First-principles data

formula, system, theory, remark, result
wurtzite ZnO with La on 4.17% of the cation sites and compensating vacancies on 2.08% of the cation sites, "stress-free, one quasi-random Zn45La2O48 cell, single domain", r2SCAN+rVV10, this method missed its lab check, "piezoelectric constant d33 13.9 pm/V; piezoelectric constant d31 -6.4 pm/V; piezoelectric constant d15 -13.4 pm/V; piezoelectric constant d33,f of a clamped film (along c) 7.49 pm/V"
polar Pca2₁ ZrO₂ containing Zn on 3.12% of cation sites together with compensating O-site vacancies on 1.56% of O sites, "cell and ions relaxed to zero stress, single Zr₃₁ZnO₆₃ SQS cell, single-domain state, 1 along the long axis, 3 along P measured from the fluorite phase", r2SCAN, not checked against measurements, "piezoelectric constant d33 -1.4 pm/V; piezoelectric constant d31 -4.0 pm/V; piezoelectric constant d32 -3.3 pm/V; piezoelectric constant d15 -3.6 pm/V; piezoelectric constant d24 8.8 pm/V; piezoelectric constant d33,f of a clamped film (along c) -3.52 pm/V"
polar orthorhombic (Pca21) HfO2 with Lu on 6.25% of the cation sites and compensating vacancies on 1.56% of the O sites, "stress-free, one quasi-random Hf30Lu2O63 cell, single domain, axis 1 the long one and 3 along the polarization as counted from fluorite", PBEsol, not checked against measurements, "piezoelectric constant d33 -1.9 pm/V; piezoelectric constant d31 -2.1 pm/V; piezoelectric constant d32 -1.9 pm/V; piezoelectric constant d15 -2.2 pm/V; piezoelectric constant d24 7.6 pm/V; piezoelectric constant d33,f of a clamped film (along c) -3.18 pm/V"
wurtzite-type GaN with scandium substituted on 16.7% of the cation sites, "stress-free, Ga₄₀Sc₈N₄₈ SQS supercell, one configuration, monodomain", LDA, the same calculation in r2SCAN+rVV10 missed its lab check, "piezoelectric constant d33 6.1 pm/V; piezoelectric constant d31 -2.7 pm/V; piezoelectric constant d15 -3.7 pm/V; piezoelectric constant d33,f of a clamped film (along c) 3.98 pm/V"
"vacancy-compensated ZrO₂:La (space group Pca21, 6.25 at.% La on a cation basis, 1.56% of O sites empty, dopants filling neighboring cation planes ⊥ c in turn)", "cell and ions relaxed to zero stress, Zr₃₀La₂O₆₃ cell, single-domain state, 1 along the long axis, 3 along P measured from the fluorite phase", PBEsol, not checked against measurements, "piezoelectric constant d33 -3.2 pm/V; piezoelectric constant d31 -1.1 pm/V; piezoelectric constant d32 -4.9 pm/V; piezoelectric constant d15 -2.9 pm/V; piezoelectric constant d24 10.6 pm/V; piezoelectric constant d33,f of a clamped film (along c) -5.17 pm/V"
"hexagonal wurtzite GaN containing scandium on 33.3% of cation sites, arranged as whole columns along [0001]", "Ga₃₂Sc₁₆N₄₈ supercell, zero stress, monodomain", r2SCAN, the same calculation in r2SCAN+rVV10 missed its lab check, "piezoelectric constant d33 9.5 pm/V; piezoelectric constant d31 -3.8 pm/V; piezoelectric constant d15 -3.3 pm/V; piezoelectric constant d33,f of a clamped film (along c) 5.95 pm/V"
polar Pca2₁ HfO₂ with cation-site fractions of 12.5% Y and 12.5% Ta, "cell and ions relaxed to zero stress, single Hf₂₄Y₄Ta₄O₆₄ SQS cell, single-domain state, 1 along the long axis, 3 along P measured from the fluorite phase", HSE06, not checked against measurements, "piezoelectric constant d33 -2.0 pm/V; piezoelectric constant d31 -6.0 pm/V; piezoelectric constant d32 -1.4 pm/V; piezoelectric constant d15 -4.6 pm/V; piezoelectric constant d24 6.4 pm/V; piezoelectric constant d33,f of a clamped film (along c) -3.79 pm/V"
wurtzite-structure GaN containing 12.5 at.% strontium and 12.5 at.% germanium relative to total cations, "stress-free, Ga₃₆Sr₆Ge₆N₄₈ SQS supercell, one configuration, monodomain", r2SCAN, the same calculation in r2SCAN+rVV10 missed its lab check, "piezoelectric constant d33 3.1 pm/V; piezoelectric constant d31 -1.5 pm/V; piezoelectric constant d15 -4.0 pm/V; piezoelectric constant d33,f of a clamped film (along c) 2.16 pm/V"
wurtzite AlN with Er on 33.3% of the cation sites, "stress-free, one quasi-random Al32Er16N48 cell, single domain", PBEsol, the same calculation in r2SCAN+rVV10 missed its lab check, "piezoelectric constant d33 20.0 pm/V; piezoelectric constant d31 -8.3 pm/V; piezoelectric constant d15 -4.8 pm/V; piezoelectric constant d33,f of a clamped film (along c) 10.34 pm/V"
wurtzite Zn0.67Mg0.33O with Ti on 2.08% of the cation sites and compensating vacancies on 2.08% of the cation sites, "stress-free, one quasi-random Zn30Mg16TiO48 cell, single domain", HSE06, the same calculation in r2SCAN+rVV10 missed its lab check, "piezoelectric constant d33 13.8 pm/V; piezoelectric constant d31 -5.8 pm/V; piezoelectric constant d15 -8.4 pm/V; piezoelectric constant d33,f of a clamped film (along c) 7.50 pm/V"
wurtzite GaN with Be on 4.17% of the cation sites and O on 4.17% of the anion sites, "stress-free, one quasi-random Ga46Be2N46O2 cell, single domain", LDA, the same calculation in r2SCAN+rVV10 missed its lab check, "piezoelectric constant d33 2.7 pm/V; piezoelectric constant d31 -1.3 pm/V; piezoelectric constant d15 -2.5 pm/V; piezoelectric constant d33,f of a clamped film (along c) 2.10 pm/V"
Si-doped wurtzite Al₀.₇₅Sc₀.₂₅N with Si on 6.25% of cation sites and charge-compensating vacancies on 2.08% of cation sites, "stress-free, Al₃₂Sc₁₂Si₃N₄₈ SQS supercell, one configuration, monodomain", LDA, the same calculation in r2SCAN+rVV10 missed its lab check, "piezoelectric constant d33 18.0 pm/V; piezoelectric constant d31 -6.1 pm/V; piezoelectric constant d15 -3.1 pm/V; piezoelectric constant d33,f of a clamped film (along c) 11.12 pm/V"
"polar orthorhombic (Pca21) ZrO2 with La on 3.12% of the cation sites, Ga on 3.12% of the cation sites and compensating vacancies on 1.56% of the O sites", "stress-free, one quasi-random Zr30LaGaO63 cell, single domain, axis 1 the long one and 3 along the polarization as counted from fluorite", r2SCAN+rVV10, not checked against measurements, "piezoelectric constant d33 -3.6 pm/V; piezoelectric constant d31 -1.7 pm/V; piezoelectric constant d32 -4.2 pm/V; piezoelectric constant d15 -2.4 pm/V; piezoelectric constant d24 6.9 pm/V; piezoelectric constant d33,f of a clamped film (along c) -5.46 pm/V"
wurtzite Zn0.67Mg0.33O with Zr on 2.08% of the cation sites and compensating vacancies on 2.08% of the cation sites, "stress-free, one quasi-random Zn30Mg16ZrO48 cell, single domain", LDA, the same calculation in r2SCAN+rVV10 missed its lab check, "piezoelectric constant d33 30.6 pm/V; piezoelectric constant d31 -12.1 pm/V; piezoelectric constant d15 -10.2 pm/V; piezoelectric constant d33,f of a clamped film (along c) 12.69 pm/V"
wurtzite AlN with Mg on 25% of the cation sites and Ta on 12.5% of the cation sites, "stress-free, one quasi-random Al30Mg12Ta6N48 cell, single domain", HSE06, the same calculation in r2SCAN+rVV10 missed its lab check, "piezoelectric constant d33 13.3 pm/V; piezoelectric constant d31 -4.6 pm/V; piezoelectric constant d15 -2.7 pm/V; piezoelectric constant d33,f of a clamped film (along c) 8.84 pm/V"
wurtzite-type GaN with lanthanum substituted on 33.3% of the cation sites, "stress-free, Ga₃₂La₁₆N₄₈ SQS supercell, one configuration, monodomain", r2SCAN+rVV10, this method missed its lab check, "piezoelectric constant d33 13.3 pm/V; piezoelectric constant d31 -8.6 pm/V; piezoelectric constant d15 -22.5 pm/V; piezoelectric constant d33,f of a clamped film (along c) 4.95 pm/V"
"Nb,N-codoped polar orthorhombic ZrO₂ (Pca2₁) with Nb on 12.5% of cation sites and N on 6.25% of anion sites", "cell and ions relaxed to zero stress, single Zr₂₈Nb₄O₆₀N₄ SQS cell, single-domain state, 1 along the long axis, 3 along P measured from the fluorite phase", r2SCAN+rVV10, not checked against measurements, "piezoelectric constant d33 -1.7 pm/V; piezoelectric constant d31 -4.0 pm/V; piezoelectric constant d32 -3.4 pm/V; piezoelectric constant d15 -4.3 pm/V; piezoelectric constant d24 9.7 pm/V; piezoelectric constant d33,f of a clamped film (along c) -3.99 pm/V"
"polar o-phase Hf₀.₅Zr₀.₅O₂ (Pca2_1) doped with Mg on 3.12% of cation sites, with 1.56% of the O sites vacant for charge compensation and a further 3.12% vacant uncompensated", "cell and ions relaxed to zero stress, single Zr₁₆Hf₁₅MgO₆₁ SQS cell, single-domain state, 1 along the long axis, 3 along P measured from the fluorite phase", r2SCAN, not checked against measurements, "piezoelectric constant d33 -2.0 pm/V; piezoelectric constant d31 -1.9 pm/V; piezoelectric constant d32 -1.9 pm/V; piezoelectric constant d15 -0.5 pm/V; piezoelectric constant d24 12.1 pm/V; piezoelectric constant d33,f of a clamped film (along c) -3.07 pm/V"
"hexagonal wurtzite AlN containing boron on 25% of cation sites, arranged as whole columns along [0001]", "Al₃₆B₁₂N₄₈ supercell, zero stress, monodomain", r2SCAN, the same calculation in r2SCAN+rVV10 missed its lab check, "piezoelectric constant d33 4.0 pm/V; piezoelectric constant d31 -1.6 pm/V; piezoelectric constant d15 -0.7 pm/V; piezoelectric constant d33,f of a clamped film (along c) 2.96 pm/V"
"polar orthorhombic (Pca21) ZrO2 with Y on 6.25% of the cation sites, Si on 3.12% of the cation sites and compensating vacancies on 1.56% of the O sites", "stress-free, one quasi-random Zr29Y2SiO63 cell, single domain, axis 1 the long one and 3 along the polarization as counted from fluorite", r2SCAN, not checked against measurements; functionals disagree widely, "piezoelectric constant d33 -0.2 pm/V; piezoelectric constant d33,f of a clamped film (along c) -1.32 pm/V"
wurtzite-type ZnO with cadmium substituted on 8.33% of the cation sites, "stress-free, Zn₄₄Cd₄O₄₈ SQS supercell, one configuration, monodomain", LDA, the same calculation in r2SCAN+rVV10 missed its lab check, "piezoelectric constant d33 13.2 pm/V; piezoelectric constant d31 -6.6 pm/V; piezoelectric constant d15 -15.4 pm/V; piezoelectric constant d33,f of a clamped film (along c) 6.02 pm/V"
"Nb,N-codoped polar orthorhombic HfO₂ (Pca2₁) with Nb on 3.12% of cation sites and N on 1.56% of anion sites", "cell and ions relaxed to zero stress, single Hf₃₁NbO₆₃N SQS cell, single-domain state, 1 along the long axis, 3 along P measured from the fluorite phase", r2SCAN, not checked against measurements, "piezoelectric constant d33 -1.4 pm/V; piezoelectric constant d31 -4.2 pm/V; piezoelectric constant d32 -1.9 pm/V; piezoelectric constant d15 -3.7 pm/V; piezoelectric constant d24 7.0 pm/V; piezoelectric constant d33,f of a clamped film (along c) -3.08 pm/V"
polar orthorhombic (Pca21) ZrO2 with Cr on 12.5% of the cation sites and compensating vacancies on 3.12% of the O sites, "stress-free, one quasi-random Zr28Cr4O62 cell, single domain, axis 1 the long one and 3 along the polarization as counted from fluorite", r2SCAN, not checked against measurements, "piezoelectric constant d33 -1.4 pm/V; piezoelectric constant d31 -1.5 pm/V; piezoelectric constant d32 -2.6 pm/V; piezoelectric constant d15 -1.6 pm/V; piezoelectric constant d24 8.9 pm/V; piezoelectric constant d33,f of a clamped film (along c) -2.74 pm/V"
wurtzite GaN with 18.8% Zn on the cation sublattice compensated by V_N on 6.25% of N sites, "stress-free, Ga₃₉Zn₉N₄₅ SQS supercell, one configuration, monodomain", r2SCAN, the same calculation in r2SCAN+rVV10 missed its lab check, "piezoelectric constant d33 3.6 pm/V; piezoelectric constant d31 -1.9 pm/V; piezoelectric constant d15 -3.6 pm/V; piezoelectric constant d33,f of a clamped film (along c) 2.53 pm/V"